Task: estimate the r²SCAN result for YbCdSn (P-62m).
Answer: average Bader charge of Yb 1.33 e, average Bader charge of Cd -0.17 e and average Bader charge of Sn -1.15 e

Q: What does r²SCAN+rVV10 give for Ge2 La5 P2 (Cmce, orthorhombic)?
A: The average Bader charge of La is 1.36 e, the average Bader charge of Ge is -1.59 e and the average Bader charge of P is -1.81 e.

Task: estimate the r²SCAN+U result for FeV5(PO4)6 (P1).
Answer: average Bader charge of Fe 2.04 e, average Bader charge of V 2.06 e, average Bader charge of P 3.90 e and average Bader charge of O -1.49 e

Task: estimate the r²SCAN result for CsMo6Se7 (R-3).
Answer: average Bader charge of Cs 0.84 e, average Bader charge of Mo 0.77 e and average Bader charge of Se -0.78 e